Computed values

HSE06 predicts that the potassium iron chloride KFe3Cl8 (space group C2/m, monoclinic) has a largest absolute integrated magnetization in any Fe atomic sphere of 4.05 μ_B and a largest absolute integrated magnetization in any Cl atomic sphere of 0.19 μ_B.
HSE06 gives CuRuO(AsO4) (space group P-1, triclinic) a largest absolute integrated magnetization in any Cu atomic sphere of 0.65 μ_B, a largest absolute integrated magnetization in any Ru atomic sphere of 0.62 μ_B and a largest absolute integrated magnetization in any O atomic sphere of 0.14 μ_B.
HSE06 predicts that the zinc aluminum fluoride ZnAlF6 (space group R-3, rhombohedral) has a largest absolute integrated magnetization in any Zn atomic sphere of 0.27 μ_B and a largest absolute integrated magnetization in any F atomic sphere of 0.18 μ_B.
HSE06 gives CsHgFe2Cl8 (space group C2) a largest absolute integrated magnetization in any Fe atomic sphere of 4.05 μ_B and a largest absolute integrated magnetization in any Cl atomic sphere of 0.18 μ_B.
HSE06 gives Pa2NHSe2 (space group Ibam, orthorhombic) a largest absolute integrated magnetization in any Pa atomic sphere of 0.81 μ_B.
HSE06 gives the francium cobalt chloride Fr2CoCl5 (space group I4mm, tetragonal) a largest absolute integrated magnetization in any Co atomic sphere of 2.01 μ_B.
HSE06 predicts that the sodium lithium cerium sulfide Na4LiCe3S8 (space group R-3m, rhombohedral) has a largest absolute integrated magnetization in any Ce atomic sphere of 0.98 μ_B.
HSE06 gives the strontium vanadium tungsten oxide Sr2VWO6 (space group C2/m, monoclinic) a largest absolute integrated magnetization in any V atomic sphere of 1.51 μ_B and a largest absolute integrated magnetization in any W atomic sphere of 0.35 μ_B.